Computed values

Calculations on neutral antisite Hf on the Sc sublattice (Hf_Sc) in ZrHf2ScN4 (P2/m) (32 atoms/cell) with DFT (PBEsol) yield a density of states within about 0.4 eV of the Fermi level of 0.288 states/eV per atom.

Calculations on the (010) surface of Cu4Ca3Si2 (C2/m) (8.0 Å thick) with SG4 yield a density of states within about 0.2 eV of the Fermi level of 0.622 states/eV per atom.

Calculations on Al8Pt4IrCo (C2/m) with r2SCAN+rVV10 (remark: doubtful: it includes the strain energy of another functional's geometry) yield an energy of formation of -0.97 eV per atom.

Calculations on a film, in (100) orientation, of GaAu5Ba2 (around 10 Å in thickness, indices relative to the ordered structure's axes, outermost Au exchanged for Zn) with DFT (PBEsol) yield a work function of 3.62 eV.

Calculations on SiSTe (P21/c) with vdW-DF-cx (remark: doubtful: it includes the strain energy of another functional's geometry) yield an energy of formation of -0.34 eV per atom.

With HSE06 hybrid DFT, we obtain for a neutral Zn vacancy (V_Zn) in ZnSc4S2 (Cmcm) (28 atoms/cell) a density of states within about 0.4 eV of the Fermi level of 0.486 states/eV per atom.

With r2SCAN meta-GGA, we obtain for AgCuAl4 (P3m1) a density of states within about 0.4 eV of the Fermi level of 0.301 states/eV per atom.

Calculations on a neutral Zr vacancy in ZrTi2N3 (P-3m1) (48-atom cell, from the pure elements) with r2SCAN meta-GGA yield a defect formation energy of 2.51 eV.